Q: What does DFT (r2SCAN) give for Sn₅Zn₃Ba₂ (Ibam, no. 72)?
A: The Ba 5p PDOS per atom integrated over occupied states is 6.0, the occupied Ba 5p band centre relative to EF is -14.29 eV, the Zn 3d PDOS per atom integrated over occupied states is 10, the occupied Zn 3d band centre relative to EF is -7.73 eV, the Sn 5s PDOS per atom integrated over occupied states is 1.7 and the occupied Sn 5s band centre relative to EF is -7.39 eV.

Q: What does DFT (r2SCAN) give for CrW₂V (P4/mmm, no. 123)?
A: The EFG tensor eigenvalue Vzz for V is -0.68 ×10²¹ V/m², the asymmetry parameter of the electric field gradient at V is 0.00, the magnitude of the V quadrupole coupling constant is 0.855 MHz, the highest-frequency V NQR line is 0.183 MHz, the EFG tensor eigenvalue Vzz for W is 3.05 ×10²¹ V/m² and the asymmetry parameter of the electric field gradient at W is 0.56.

Q: What does r²SCAN+U give for RbCdUBr6 (P-31c)?
A: The magnitude of the U spin magnetic moment with spin-orbit coupling is 2.68 Bohr magnetons and the net μ_spin (SOC) is 2.90 μB per formula unit.

Task: estimate the DFT (r2SCAN) result for Al₃Cu₂IrZr₂Hf (Amm2, no. 38).
Answer: average interband ε₂ between 800 and 2500 nm 30

Task: estimate the r²SCAN+U result for CoZnF₄ (P2₁/c, no. 14).
Answer: stiffness coefficient c46 -22.8 GPa

Task: estimate the DFT (r2SCAN) result for Cs2Zn3O4 (Ibam).
Answer: EFG tensor eigenvalue Vzz for Cs 5.81 ×10²¹ V/m², asymmetry parameter of the electric field gradient at Cs 0.65, magnitude of the Cs quadrupole coupling constant 0.482 MHz, highest-frequency Cs NQR line 0.099 MHz, EFG tensor eigenvalue Vzz for O 3.38 ×10²¹ V/m² and asymmetry parameter of the electric field gradient at O 0.30

Task: estimate the r²SCAN+rVV10 result for C₁₄H₁₄F₃NO₂ (P1̄, no. 2).
Answer: energy separation ΔE to the next valence band 0.13 eV

Q: What does DFT (r2SCAN) give for SrPdGeSi2 (I4mm)?
A: The minimum Pd–Si interatomic distance is 2.43 Å, the minimum Pd–Ge interatomic distance is 2.58 Å and the minimum Sr–Ge interatomic distance is 3.25 Å.

Task: estimate the r²SCAN+rVV10 result for C12H12CoN10O10S2 (P-1).
Answer: magnitude of the S quadrupole coupling constant 12.5 MHz and highest-frequency S NQR line 6.47 MHz

Q: What does r²SCAN+rVV10 give for C16H6AuCuF10N2 (P1)?
A: The ⟨V_Bader⟩(Cu) is 16.2 Å3, the ⟨V_Bader⟩(Au) is 28.2 Å3, the ⟨V_Bader⟩(C) is 8.4 Å3, the ⟨V_Bader⟩(N) is 18.6 Å3, the ⟨V_Bader⟩(H) is 5.6 Å3 and the ⟨V_Bader⟩(F) is 15.2 Å3.

Q: What does DFT (r2SCAN) give for Hf₁₃S₂₄ (P1̄, no. 2)?
A: The minimum Hf–S interatomic distance is 2.50 Å.

Q: What does DFT (r2SCAN) give for AlNiPd₂ (I4/mmm, no. 139)?
A: The interband contribution to ε2 at 3 eV is 11 and the interband contribution to ε2 at 5 eV is 5.5.

Q: What does DFT (r2SCAN) give for Mn₄Ta₃Hf (P4/mmm, no. 123)?
A: The ⟨V_Bader⟩(Hf) is 13.8 Å3, the ⟨V_Bader⟩(Ta) is 14.7 Å3 and the ⟨V_Bader⟩(Mn) is 14.4 Å3.

Task: estimate the DFT (r2SCAN) result for Sc₂NSe (R3̄m, no. 166).
Answer: ε′(633 nm) 11 and imaginary part of the dielectric function at 633 nm 4.7

Q: What does DFT (r2SCAN) give for BaErReN4 (P21/m)?
A: The average electron effective mass is 1.70 mₑ.

Q: What does DFT (r2SCAN) give for Sc6RuAl (I4/mmm)?
A: The total magnetic moment per atom is 0.00 μB per atom.